{"compound": "γ-titanium monoaluminide", "system": "under 6 GPa", "method": "PET-OMAD-S (machine-learned potential)", "remark": "without LO-TO splitting", "highest Γ-point phonon frequency [cm⁻¹]": 338}
{"compound": "strontium hafnium oxide", "space_group": "P4/mbm", "method": "DFT-PBEsol", "remark": "without LO-TO splitting", "highest Γ-point phonon frequency [cm⁻¹]": 796}
{"compound": "Li₃Ag₅O₄", "space_group": "C2/m", "method": "DFT-r2SCAN", "remark": "without LO-TO splitting", "highest Γ-point phonon frequency [cm⁻¹]": 864}
{"compound": "InAlN₂", "space_group": "P3m1", "method": "PBE+D3(BJ)", "remark": "without LO-TO splitting", "highest Γ-point phonon frequency [cm⁻¹]": 712}
{"compound": "titanium(IV) selenide", "system": "2D sheet", "method": "DFT (LDA)", "remark": "without LO-TO splitting", "highest Γ-point phonon frequency [cm⁻¹]": 312}
{"compound": "Al₄TeSeS₂", "space_group": "P3m1", "method": "DFT (LDA)", "remark": "without LO-TO splitting", "highest Γ-point phonon frequency [cm⁻¹]": 468}
{"compound": "Sr3O2Se", "space_group": "P-3m1", "system": "on the lattice of Sr3O2S", "method": "DFT-PBEsol", "remark": "without LO-TO splitting", "highest Γ-point phonon frequency [cm⁻¹]": 400}
{"compound": "Au3Ag2In2Sn3", "space_group": "C2/m", "method": "PET-OMat-S (machine-learned potential)", "remark": "without LO-TO splitting", "highest Γ-point phonon frequency [cm⁻¹]": 159}
{"compound": "MnPt₂Ni₉", "space_group": "P4/mmm", "method": "PET-OMat-S (machine-learned potential)", "remark": "without LO-TO splitting", "highest Γ-point phonon frequency [cm⁻¹]": 272}
{"compound": "AlB2-type zirconium boride", "system": "(0001) biaxial strain, ε = -2.4%", "method": "DFT-PBE", "remark": "without LO-TO splitting", "highest Γ-point phonon frequency [cm⁻¹]": 857}
{"compound": "CdZn₅Se₃Te₃", "space_group": "P3m1", "method": "PET-OMAD-S+D3(BJ) (machine-learned potential)", "remark": "without LO-TO splitting", "highest Γ-point phonon frequency [cm⁻¹]": 238}
{"compound": "Ca2TiRuO6", "space_group": "P4/mmm", "method": "DFT (LDA)", "remark": "without LO-TO splitting", "highest Γ-point phonon frequency [cm⁻¹]": 857}
{"compound": "C15 TaV2", "space_group": "Fd-3m", "system": "-1% uniaxial strain along [001]", "method": "DFT-PBEsol", "remark": "without LO-TO splitting", "highest Γ-point phonon frequency [cm⁻¹]": 374}
{"compound": "Li₂AuGa", "space_group": "F4̄3m", "method": "MACE-MPA-0 (machine-learned potential)", "remark": "without LO-TO splitting", "highest Γ-point phonon frequency [cm⁻¹]": 372}
{"compound": "hcp gold", "method": "DFT-PBEsol", "remark": "without LO-TO splitting", "highest Γ-point phonon frequency [cm⁻¹]": 146}
{"compound": "MoSSe", "system": "sheet", "method": "PET-OMAD-S (machine-learned potential)", "remark": "without LO-TO splitting", "highest Γ-point phonon frequency [cm⁻¹]": 394}